RaAgSF (P4/nmm), +3% uniaxial strain along [001], other dimensions held by r2SCAN => directional harmonic mean hole mass ⟨1/m_h*⟩⁻¹ 0.833 m_e, strain energy per atom 3.748 meV/atom, longitudinal stress in uniaxial tension (+) or compression (−) 1.999 GPa
Na2VS2F (C2/m), applied [010]–[100] shear of +3.38% by PBEsol => total magnetic moment per atom 0.0 μB per atom
Ni2In (Cmcm) by PBEsol => DOS within ~0.2 eV of E_F 0.708 states/eV per atom, total-energy difference E − E_P63/mmc -21.99 meV/atom
CS2 (P4_2/mnm), +2.25% biaxial strain parallel to (001) by vdW-DF => theoretical E_g (direct) 2.852 eV
Cs2RbFeF6 (I4/m), spins ferromagnetic by r2SCAN (remark: doubtful: it includes the strain energy of another functional's geometry) => formation energy from the elements -2.9 eV per atom
SrPtI6 (R-3m) by DD-RSH-CAM => theoretical E_g 0.9 eV
In2GeS (Pmn2_1) by LDA => formation energy from the elements -0.2 eV per atom
TaWN2 (P-3m1) by WC => formation energy from the elements -1.0 eV per atom